Calculated properties

SnPN₃ (Amm2, no. 38) | DFT-PBEsol | mean atomic volume: 13.8 Å³ per atom